DFT results

With PET-OMAD-S (machine-learned potential), we obtain for VPd (P4/mmm) a ΔHf of -0.22 eV/atom.

Calculations on monoclinic LiSn (P2/m, monoclinic) with PBEsol+D3(BJ) yield a ΔHf of -0.46 eV/atom. In experiments on LiSn (ζ), the formation enthalpy is -70.2 kJ/mol, or -0.364 eV/atom.

Calculations on rhombohedral S₃Se₂TeTi₃ (R3, rhombohedral) with rVV10 yield a ΔHf of -1.20 eV/atom.

Calculations on Ga4AlP4Sb (Imm2) with r2SCAN yield a ΔHf of -0.45 eV/atom.

Calculations on monoclinic Co₂Cu₆NiPt₃ (C2/m, monoclinic) with r2SCAN yield a ΔHf of 0.01 eV/atom.

With r2SCAN, we obtain for rhombohedral GaIn₃P₃Sb (R3m, rhombohedral) a ΔHf of -0.34 eV/atom.

Calculations on hexagonal CdHgRb₂Sb₂ (P-6m2, hexagonal) with PBEsol yield a ΔHf of -0.37 eV/atom.

With SG4, we obtain for trigonal ordered InAs₀.₇₅Sb₀.₂₅ (P3m1, trigonal) a ΔHf of -0.08 eV/atom.